Computed values

Compound, Case, Functional, Remark, ¹⁷O quadrupolar coupling constant C_Q [MHz]
amorphous InGaZnO4 (cooled at 270 K/ps), "O atom (bonded to 1 In, 1 Ga and 1 Zn; 2.62 Å from the defect) at an O vacancy (charge 0; the missing O was bonded to 2 In, 1 Ga and 1 Zn; nearest metals Ga at 1.6 Å, In at 1.9 Å, Zn at 2.0 Å, In at 2.3 Å and In at 3.6 Å)", LAK on r2SCAN geometries, such values missed their lab check; a learned potential made the glass, 4.42